Calculated properties

RPBE at r²SCAN's lattice gives gallium-site silicon adjacent to gallium-site silicon in zinc-blende GaP (F-43m) (charge state 0, Cs symmetry) (remark: the structure may be metastable in r2SCAN) a mean distance from Si to 3 P neighbours for the defect's Si with the shorter distance to its nearest P, 64-site cell, one k-point of 2.262 Å and a mean distance from Si to 3 P neighbours for the defect's Si with the longer distance to its nearest P, 64-site cell, one k-point of 2.276 Å. DFT (PBEsol) predicts that the band of the antisymmetric deformation of CH3 bonded to three Rh (2 modes per cell) at the reacting site after the step InMe3 → InMe2* + Me* on uncovered (111) face of rhodium (slab model with a cell area of 1.0 nm²) (remark: such values missed their lab check in r2SCAN+rVV10; the product may have lower forms) has an intensity-weighted average harmonic wavenumber of 1202 cm^-1. r²SCAN+rVV10 predicts that a 3-atom Fe cluster on Mo(110) (lowest flat-lying form) has a minimum intra-cluster Fe-Fe bond length of 2.52 Å, a shortest distance to a surface Mo atom of 2.40 Å, a Q_Bader of the cluster of -0.12 e, a cluster net spin magnetic moment from Hirshfeld analysis of 9.3 μ_B and an energy to detach the cluster from the support with its shape held frozen (positive if bound) of 9.63 eV. binary-encounter-Bethe (BEB) theory on G0W0 levels//ωB97X-D3(BJ) predicts that gaseous AcOnBu (name: butyl acetate) (remark: not checked against measurements) has a total cross section for ionization by electron impact at 100 eV of 18.9 Å², a total cross section for ionization by electron impact at 200 eV of 15.3 Å², a total cross section for ionization by electron impact at 500 eV of 9.16 Å² and a total cross section for ionization by electron impact at 1000 eV of 5.59 Å². DD-PBE0 on r²SCAN+rVV10 geometries predicts that (Nd, Al) co-substituted perovskite SrTiO3 (4 Nd on Sr sites and 4 Al on Ti sites per 8 formula units) (one SQS realization, σ = 0, space group Cc) (remark: not checked against measurements; 4f levels left out) has a calculated bandgap energy of 4.23 eV. DD-PBE0 on HSE06 geometries predicts that Ir on Hf's site in monoclinic HfO2 (P21/c) (charge +2, spin 3/2, about C1 symmetry, nucleus: Ir with 6 O at 1.86 to 2.01 Å, part of the defect and with the most spin) (remark: transition-metal guests' couplings missed their lab check; the ground state is unsure; the orbital term is left out, and may be large; the isotropic part lacks core polarization) has an anisotropic ¹⁹³Ir hyperfine constant b (A∥ = a + 2b) of 1.53 MHz. r²SCAN+rVV10//rev-vdW-DF2 gives CH3CH(CH3)OH adsorbed on Ru(0001) precovered with 11.8 F per nm² (1.02 nm² cell) (remark: the same calculation in rev-vdW-DF2 missed its lab check on clean surfaces) an Ead (negative = bound) of -1.68 eV and a ΔΔE_ads vs. clean surface (positive = weaker binding) of -0.57 eV. transition-state theory with Eckart tunneling on r²SCAN-D4//ωB97X-D3(BJ) predicts that the homogeneous gas-phase protolytic reaction between IrCl3 and HCOOH producing Ir(HCOO)Cl2 and HCl (remark: the same calculation in ωB97M-V missed its lab check on rates; overstated, as the saddle lies below the reactants; strong spin-orbit coupling is left out) has a log₁₀[k∞(100 °C)/(cm³ molec⁻¹ s⁻¹)] of -13.5, a log₁₀[k∞(200 °C)/(cm³ molec⁻¹ s⁻¹)] of -13.7, a log₁₀[k∞(300 °C)/(cm³ molec⁻¹ s⁻¹)] of -13.8 and a log₁₀[k∞(400 °C)/(cm³ molec⁻¹ s⁻¹)] of -13.9. LAK on r²SCAN geometries gives an O atom (bonded to 2 In and 1 Ga; to 3 In and 1 Ga without the defect; 2.63 Å from the defect) at interstitial H (charge -1; as a hydroxyl; nearest metals In at 2.6 Å, In at 2.7 Å, In at 2.8 Å, Zn at 3.2 Å and In at 3.2 Å) in amorphous In-Ga-Zn oxide (In:Ga:Zn = 4:1:1) (remark: such values missed their lab check; a learned potential made the glass; it may ionize in a larger cell; metals trap two of the electrons, and in HSE06 such forms are almost never as stable as charge +1) a ¹⁷O quadrupolar coupling constant C_Q of 3.97 MHz. DFT (r2SCAN) gives a Ga atom (bonded to 4 O; to 5 O without the defect; 2.89 Å from the defect) at interstitial H (charge -1; as a hydroxyl; nearest metals In at 2.8 Å, In at 2.9 Å, Ga at 2.9 Å, In at 3.0 Å and In at 3.1 Å) in amorphous indium gallium oxide with an atomic In:Ga ratio of 2:1 (remark: such values missed their lab check; a learned potential made the glass; metals trap two of the electrons, and in HSE06 such forms are almost never as stable as charge +1; includes a lasting rearrangement of the glass; the sign means little, as η is near 1) a C_Q (e²qQ/h) of ⁷¹Ga of -10.9 MHz and an asymmetry ηQ of the quadrupole coupling tensor of 0.95. DFT (r2SCAN) predicts that a Ga atom (bonded to 4 O; 3.19 Å from the defect) at an O vacancy (charge +2; the missing O was bonded to 2 Ga and 1 Zn; nearest metals Ga at 2.0 Å, Ga at 2.1 Å, Zn at 2.1 Å, Ga at 2.2 Å and Ga at 3.2 Å) in amorphous Ga-Zn oxide (Ga:Zn = 1:1) (remark: such values missed their lab check; a learned potential made the glass; includes a lasting rearrangement of the glass) has a C_Q (e²qQ/h) of ⁷¹Ga of 20.3 MHz and an asymmetry ηQ of the quadrupole coupling tensor of 0.73. HSE06-D3(BJ) on r²SCAN+rVV10 geometries gives an AbC AbC-stacked parallel MgCl2-on-PtSe2 heterobilayer (site order bottom to top, uppercase = anion, coherently strained layers) (remark: not checked against measurements) a potential step ΔV (upper minus lower vacuum) of 165.8 mV. hybrid DFT (HSE06) gives calcium-site zirconium in CaF2 (Fm-3m) (each chemical potential set to the energy per atom of the pure element) (remark: a hybrid suits this metal reservoir poorly; not checked against measurements) a formation energy at the VBM for charge state -2 of 22.12 eV. r²SCAN on HSE06 geometries gives Ga on Mg's site in MgO (Fm-3m) (charge 0, spin 1/2, about Oh symmetry, nucleus: Mg with 6 O at 2.06 to 2.11 Å, 4.24 Å from the atom with the most spin, mean of 6 alike) (remark: this charge is never the stable one) a magnesium-25 quadrupole coupling constant eQV_zz/h of -2.08 MHz and a N↑ − N↓ in the atom's Voronoi cell of 0.009 electrons. DFT (r2SCAN) gives W substituting for Ga near the a-Al2O3/a-InGa3Zn2O8 interface (0.6 Å into the amorphous InGa3Zn2O8 from interface 1, at a site bonded to 4 O, Fermi level at the VBM of amorphous InGa3Zn2O8, against bcc W and α-Ga) (remark: one site in one model; includes a wider rearrangement of the stack; not checked against measurements) a defect formation energy in charge state +1 of -1.14 eV. PBE0-D3(BJ)//ωB97X-D3(BJ) predicts that the gas-phase dissociative electron attachment e⁻ + Mg(iPr)2 → Mg(iPr) + iPr⁻ (remark: not checked against measurements) has a minimum energy thermochemically required for the reaction at 0 K of 2.25 eV. RPBE//rev-vdW-DF2 gives the reaction Ni(CH2CHCH2)(Cp)* → Ni(cyclo[CCHCHCHCH])(CH2CHCH2)* + H* on Ni-terminated δ-Ni2Si(100) (axes b < a < c) precovered with 3.8 Cl per nm² (1.05 nm² cell) (remark: the layer rearranges into a higher form than its reference, and a lower one may exist; the reactant is unbound in this method, so this means little) an energy barrier for the surface reaction from the adsorbed initial state of 1.41 eV. r²SCAN+rVV10 gives a shorted capacitor of tetragonal (P42/nmc) Hf0.5Zr0.5O2 (100) between Pt(110) electrodes (8 cation planes thick, ordered alloy, clamped to the polar phase's lattice, pseudocubic indices, fourfold axis in the plane along the polar phase's long axis, fcc Pt strained to fit the film, abrupt single-domain model) (remark: not checked against measurements) a lower principal misfit strain in the electrode fitted to the film (+ tensile, − compressive) of -5.7 % and a max. principal electrode strain for lattice matching to the film (tensile > 0) of -4.0 %. HSE06 on r²SCAN geometries gives an O atom (bonded to 2 In, 1 Ga and 1 Zn at 1.91 to 2.20 Å) in amorphous In-Ga-Zn oxide (In:Ga:Zn = 1:2:1) (defect-free, quenched sample 7) (remark: such values missed their lab check; a learned potential made the glass) a ¹⁷O quadrupolar coupling constant C_Q of -2.54 MHz. r²SCAN+rVV10 gives a Si atom (in C8H24GeO2SbSi2; bonded to 3 C and Sb; one of 2 alike) of the adsorbed product of the step O-Ge(OMe)3* + Sb(SiMe3)3 → O-Ge(OMe)2(Sb(SiMe3)2)* + SiMe3(OMe) (earlier: Ge(OMe)4 binds at O-H and loses OMe as MeOH) on silanol-terminated SiO2 (α-cristobalite, (101) face) with 4.9 single ≡Si–OH sites per nm² (surface coverage 0.61 nm⁻²) (remark: the product may have lower forms) a shortest Si–C bond of 1.86 Å, a maximum Si–C bond length of 1.87 Å, a d_Si-Sb of 2.61 Å and a height h above the top non-H atom of the adsorbate-free slab of 2.4 Å. RPBE gives a perfect crystal of L12 Al3Sc (pulled normal to (111) at 0 K with the lateral lattice held and no shear, in its smallest cell, which allows no slip) (remark: not checked against measurements) a σ_ideal (peak normal tensile stress) of 13.8 GPa. HSE06 on r²SCAN geometries gives a Ga atom (bonded to 6 O; to 5 O without the defect; 3.86 Å from the defect) at interstitial H (charge -1; as H on metal; nearest metals Ga at 1.5 Å, Ga at 1.9 Å, Ga at 2.8 Å, In at 3.0 Å and Ga at 3.1 Å) in amorphous indium gallium oxide with an atomic In:Ga ratio of 1:2 (remark: such values missed their lab check; a learned potential made the glass; usually not the lowest form at this charge) a C_Q (e²qQ/h) of ⁷¹Ga of 8.1 MHz. r²SCAN on HSE06 geometries predicts that Mn on Ti's site in tetragonal SrTiO3 (I4/mcm) (charge -1, spin 2, about C1 symmetry, nucleus: Mn with 6 O at 1.92 to 2.10 Å, part of the defect and with the most spin) (remark: transition-metal guests' couplings missed their lab check; some of the distortion may be the host's own; the orbital term is left out, and may be large) has an isotropic hyperfine constant a of ⁵⁵Mn of -110 MHz and a dipolar part T of the ⁵⁵Mn hyperfine interaction (A∥ = a_iso + 2T) of 29.8 MHz. harmonic transition-state theory on RPBE//rev-vdW-DF2 predicts that the H-transfer step from adsorbed CH2CCH2 to the Co(0001) surface, CH2CCH2* → CH2CCH* + H* (remark: the saddle is mainly another motion than the bond's breaking) has a log10 of the reverse reaction rate per site in s⁻¹ at unit coverages and 300 °C of 4.5 and a log10 γ at 300 °C, γ = reaction probability per gas-surface collision of -1.2.